Computed values

r2SCAN gives Mg2Be2Al2Te7 [C2] a bulk modulus of 38 GPa.